Computed values

SnCoTiLi (No. 216) by optPBE-vdW => bulk modulus 118 GPa
ordered Ga0.375Al0.625P0.125As0.875 (No. 6) by MACE-MPA-0 (machine-learned potential) => bulk modulus 79 GPa